Computed values

ZnN6 (No. 14), (100) plane strained biaxially by +0.5%
functional: HLE16
calculated smallest direct gap: 4.180 eV